Task: estimate the r2SCAN+rVV10 result for wurtzite-structure GaN with 8.33% of its cation sites occupied by Gd ((0001)-oriented film at +1% biaxial strain, single Ga44Gd4N48 special quasirandom structure) (remark: not checked against measurements).
Answer: open-circuit LA velocity along c, v_L^D 7.28 km/s

Task: estimate the B2GP-PLYP-D3(BJ)//ωB97X-D3(BJ) result for the gas-phase ion-pair formation e⁻ + NbCl4(SMe) → NbCl3(SMe)⁺ + Cl⁻ + e⁻ (remark: not checked against measurements).
Answer: thermodynamic threshold energy at 0 K 6.87 eV

Task: estimate the HSE06 on r2SCAN geometries result for an In atom (neighbours O at 2.08, 2.14, 2.15, 2.15 and 2.27 Å; nearest metal Zn at 3.05 Å; 4.98 Å from the defect) at an O vacancy (charge +1; the missing O was bonded to 1 In and 2 Zn; nearest metals Zn at 1.9 Å, In at 2.0 Å, Zn at 2.9 Å, Zn at 3.3 Å and Zn at 3.4 Å) in a-In-Zn-O (cation ratio In:Zn = 1:2) (remark: not checked against measurements; a learned potential made the glass; it may ionize in a larger cell; this method's Ga and In couplings were 30 to 70% too small in two measured radicals; the isotropic part lacks core polarization; this form is never the stable one in HSE06).
Answer: A_iso(¹¹⁵In) 55.5 MHz, ¹¹⁵In HFCC (smallest-magnitude principal component) 54.1 MHz, ¹¹⁵In HFCC (intermediate-magnitude principal component) 54.3 MHz and strongest principal hyperfine coupling to the indium-115 nucleus 58.3 MHz

Task: estimate the harmonic transition-state theory on optB88-vdW//rev-vdW-DF2 result for the reaction Ni(CH2CHCH2)2* → Ni(CH2CHCH2)* + CH2CHCH2* on Al/Ni-terminated NiAl(110) (remark: the same calculation in rev-vdW-DF2 missed its lab check on barriers).
Answer: log₁₀ of the forward rate constant k_f (s⁻¹) at 200 °C 12.9, log₁₀ of the forward rate constant k_f (s⁻¹) at 300 °C 13.0, log₁₀ of the forward rate constant k_f (s⁻¹) at 400 °C 13.1, base-10 logarithm of the per-site reverse rate constant in s⁻¹ at 300 °C and unit coverages 7.8 and log10 of the reactive uptake coefficient per gas-surface collision at T = 300 °C 0.0

Q: What does transition-state theory on r2SCAN+rVV10 give for the reaction Ru(EtCp)2 → C14H17Ru* + H* (by C-H scission; Ru(EtCp)2 = bis(ethylcyclopentadienyl)ruthenium) at a full inhibitor layer of 1,3-dimethylimidazol-2-ylidene (bound by IMe → C5H7N2* + ½ H2; 3.4 per nm²) on bare Cu(111) (1.48 nm² cell, gas at 10 Pa) (remark: not checked against measurements; an unconfirmed saddle; the inhibitors move aside, over an unknown barrier; with estimated vibrations)?
A: The Arrhenius E_a of the reaction from the adsorbed state at 250 °C is 2.24 eV, the log10(ν / s⁻¹) of the reaction out of the adsorbed state at 250 °C is 13.9, the log10(k/s⁻¹) from the adsorbed state at 250 °C is -7.7, the base-10 logarithm of the reverse rate coefficient in s⁻¹ at 250 °C is 8.0 and the log10 of the reactive sticking coefficient at 250 °C is -20.0.

Q: What does RPBE give for Mo substituting for Ru at the Σ3 (112)[1-10] symmetric tilt grain boundary in CsCl-type RuAl (1.15 solute atoms per nm²) (remark: not checked against measurements)?
A: The segregation energy from the same sort of site in bulk RuAl (negative if bound) at the most stable site is -0.63 eV.

Q: What does RPBE//rev-vdW-DF2 give for the adsorbed-state conversion of Ti(NH3)Cl into Ti(HCl)(NH2) on (100)-oriented TiN with nitrogen/titanium surface termination?
A: The intrinsic activation energy of the surface step, from the adsorbed reactant is 1.79 eV.

Q: What does rev-vdW-DF2 give for the reaction Ru(PhEt)(chd)* + O* → Ru(cyclo[CH2CHCHCHCHCH])(PhEt)* + OH* on Ru(0001) precovered with 5.0 O per nm² (1.59 nm² cell, PhEt: ethylbenzene, chd: 1,3-cyclohexadiene)?
A: The d(C–H) at the transition state for the bond being cleaved is 1.59 Å, the transition-state H–O distance for the bond being formed is 1.12 Å, the modulus of the imaginary harmonic frequency of the transition structure on a rigid slab is 980 cm-1, the q_Bader(ads) at the TS is -0.40 e and the zero-point energy contribution to the forward activation barrier is -0.19 eV.